First-principles data

## Ge(111), with one H on each top Ge atom, etch step (*Ge)GeH3 + HF(g) → *GeH + GeH3F(g) (HF breaking the last Ge-Ge back bond), 1.25 nm² cell
r2SCAN+rVV10 results
Ge-F distance at the transition state (a bond that the reaction forms): 2.08 Å
Ge-H distance at the transition state (a bond that the reaction forms): 1.93 Å
F-H distance at the transition state (a bond that the reaction breaks): 1.08 Å
Ge-Ge distance at the transition state (a bond that the reaction breaks): 2.99 Å
lower bound on the transition state's imaginary frequency: 513 cm-1